Simulation summary

* monoclinic Cs2Pt(CN)4Br2 (space group C2/c): r²SCAN hole effective mass along [010] 2.8 mₑ, hole eff. mass (c direction) 6.0 mₑ
* CaUO2(SeO3)2 (space group P-1): r²SCAN hole effective mass mh* at 22° to the [110] axis 4.1 mₑ, hole effective mass mh* at 21° to the [111] axis 12 mₑ, hole effective mass mh* at 22° to the [1−10] axis 20 mₑ
* orthorhombic Ca(SCN)2·2H2O (space group Pnma): r²SCAN+rVV10 hole effective mass along [010] 0.78 mₑ, hole effective mass along a 21 mₑ, hole eff. mass (c direction) 46 mₑ
* rhombohedral Li3Y3SnS8 (space group R-3m): r²SCAN basal-plane hole effective mass 2.3 mₑ, hole eff. mass (c direction) 0.51 mₑ
* CaHg2TeO6 (space group R-3): r²SCAN basal-plane hole effective mass 2.0 mₑ, hole eff. mass (c direction) 4.2 mₑ
* CaPd3O6 (space group Cmmm): r²SCAN hole eff. mass (c direction) 0.61 mₑ, hole effective mass along [010] 14 mₑ, hole effective mass along a 19 mₑ
* orthorhombic Ag2PuF6 (space group Immm): r²SCAN hole effective mass along a 3.6 mₑ, hole effective mass along [010] 6.6 mₑ, hole eff. mass (c direction) 43 mₑ
* orthorhombic TbCuB5O10 (space group Ibam): r²SCAN hole effective mass along [010] 4.2 mₑ, hole effective mass along a 12 mₑ, hole eff. mass (c direction) 18 mₑ
* triclinic ScPSe2S2 (space group P-1): r²SCAN+rVV10 hole effective mass mh* at 14° to the [1−1−1] axis 1.0 mₑ, hole effective mass mh* at 25° to the [11−1] axis 1.5 mₑ, hole effective mass mh* at 20° to the [101] axis 4.7 mₑ
* triclinic SrCu(SO4)2 (space group P-1): r²SCAN hole effective mass at 15° from the normal to the ac plane 6.1 mₑ, hole effective mass at 15° from the a axis 26 mₑ
* triclinic C22H22N6O4 (space group P-1): r²SCAN+rVV10 hole effective mass at 3° from the a axis 6.8 mₑ, hole effective mass mh* at 6° to the [01−1] axis 33 mₑ
* monoclinic CsScP2Se3S4 (space group C2): r²SCAN+rVV10 hole effective mass mh* at 5° to the [101] axis 1.0 mₑ, hole effective mass mh* at 20° to the [10−1] axis 2.5 mₑ, hole effective mass along [010] 5.5 mₑ
* monoclinic Zn2TcBr8 (space group C2/m): r²SCAN+rVV10 hole effective mass along [010] 1.1 mₑ, hole effective mass mh* at 17° to the [101] axis 5.4 mₑ, hole effective mass mh* at 23° to the [10−1] axis 9.2 mₑ
* monoclinic LiCuGeS3 (space group P21/m): r²SCAN+rVV10 hole effective mass along [010] 0.44 mₑ, hole effective mass perpendicular to the bc plane 13 mₑ
* monoclinic Sb2O2(Se2O5)(SeO3)2 (space group Pc): r²SCAN hole eff. mass (c direction) 1.2 mₑ
* monoclinic SiAsH (space group Pm): r²SCAN+rVV10 hole effective mass at 22 degrees from the direction perpendicular to the bc plane 0.41 mₑ, hole effective mass along [010] 1.1 mₑ, hole effective mass mh* at 11° to the [10−1] axis 1.6 mₑ
* monoclinic Al3Np(BO3)4 (space group C2): r²SCAN hole eff. mass (c direction) 12 mₑ
* Ba2ZnSbN (space group P21/m): r²SCAN+rVV10 hole effective mass along [010] 0.11 mₑ, hole eff. mass (4° from c) 0.84 mₑ, hole effective mass at 4 degrees from the direction perpendicular to the bc plane 9.2 mₑ
* monoclinic Ca3PbBr6Cl2 (space group C2/m): r²SCAN+rVV10 hole effective mass at 4° from the a axis 0.74 mₑ, hole effective mass along [010] 4.0 mₑ, hole eff. mass (4° from ab-plane normal) 6.7 mₑ
* Bi3PS3 (space group P21/m): r²SCAN+rVV10 hole effective mass along [010] 0.11 mₑ, hole effective mass at 3° from the a axis 0.22 mₑ, hole eff. mass (3° from ab-plane normal) 0.97 mₑ
* monoclinic CsAg3S2 (space group C2/m): r²SCAN hole effective mass along [010] 0.33 mₑ, hole effective mass mh* at 23° to the [101] axis 3.4 mₑ, hole effective mass mh* at 10° to the [10−1] axis 14 mₑ
* monoclinic HgP2H4 (space group Cc): r²SCAN hole effective mass at 4° from the a axis 0.32 mₑ, hole eff. mass (4° from ab-plane normal) 5.5 mₑ, hole effective mass along [010] 23 mₑ
* trigonal NaLaCdBr6 (space group P-31c): r²SCAN+rVV10 basal-plane hole effective mass 16 mₑ, hole eff. mass (c direction) 2.0 mₑ
* rhombohedral FrBe2(BO3)F2 (space group R32): r²SCAN basal-plane hole effective mass 2.5 mₑ
* orthorhombic Cd2ZnTe2Se (space group Cmc21): r²SCAN+rVV10 hole effective mass along a 0.39 mₑ, hole effective mass along [010] 0.90 mₑ, hole eff. mass (c direction) 1.3 mₑ
* PbLa2Cl8 (space group C2/m): r²SCAN+rVV10 hole effective mass along [010] 0.96 mₑ, hole eff. mass (c direction) 1.2 mₑ
* orthorhombic K2Ag2HfTe4 (space group C222): r²SCAN+rVV10 hole effective mass along [010] 0.40 mₑ, hole effective mass along a 0.97 mₑ, hole eff. mass (c direction) 1.2 mₑ
* Tl3La2BiS6 (space group C2/m): r²SCAN+rVV10 hole eff. mass (8° from ab-plane normal) 0.46 mₑ, hole effective mass at 8° from the a axis 0.65 mₑ, hole effective mass along [010] 0.70 mₑ
* monoclinic ZnNiF5 (space group P21/c): r²SCAN+U hole effective mass perpendicular to the bc plane 7.1 mₑ, hole effective mass along [010] 12 mₑ, hole eff. mass (c direction) 16 mₑ
* triclinic C30H44N2O4 (space group P-1): r²SCAN+rVV10 hole effective mass at 18° from the normal to the ac plane 0.63 mₑ, hole effective mass at 18° from the a axis 12 mₑ
* monoclinic Bi2ZnCrO6 (space group Cm): r²SCAN+U hole effective mass at 13° from the a axis 3.8 mₑ, hole effective mass along [010] 6.1 mₑ, hole eff. mass (13° from ab-plane normal) 19 mₑ
* RbBiBr4 (space group C2/c): r²SCAN+rVV10 hole effective mass mh* at 11° to the [10−1] axis 1.3 mₑ, hole effective mass along [101] 4.3 mₑ, hole effective mass along [010] 6.3 mₑ